DFT results

MgGa2SiN4 (I-42m); G0W0@r²SCAN; computed G0W0 band gap to which the spectrum is shifted 4.64 eV; computed electronic energy gap E_g in the G0W0 approximation 4.64 eV
Cd4BeSe5 (I-4); G0W0@r²SCAN; computed G0W0 band gap to which the spectrum is shifted 2.23 eV; computed electronic energy gap E_g in the G0W0 approximation 2.23 eV
rock-salt MgS (Fm-3m), gap: G0W0, wavelength: 589, thickness: 500; G0W0@r²SCAN; computed G0W0 band gap to which the spectrum is shifted 4.76 eV
SbAsTe3 (C2/m); G0W0@r²SCAN; computed G0W0 band gap to which the spectrum is shifted 0.42 eV; computed electronic energy gap E_g in the G0W0 approximation 0.42 eV
Sc2S3 (Fddd), gap: G0W0, wavelength: 589, thickness: 500; G0W0@r²SCAN; computed G0W0 band gap to which the spectrum is shifted 2.50 eV; vs measured: band gap 2.8 eV
Sr2ZnSbP (Cmc21); G0W0@r²SCAN; computed G0W0 band gap to which the spectrum is shifted 0.96 eV; computed electronic energy gap E_g in the G0W0 approximation 0.96 eV
Zn2Sn2SbP3 (C2); G0W0@r²SCAN; computed G0W0 band gap to which the spectrum is shifted 1.02 eV; computed electronic energy gap E_g in the G0W0 approximation 1.02 eV
alpha-As2Te3; G0W0@r²SCAN; computed G0W0 band gap to which the spectrum is shifted 0.75 eV; computed electronic energy gap E_g in the G0W0 approximation 0.75 eV; vs measured: band gap 1.0 eV (monoclinic, 0 K)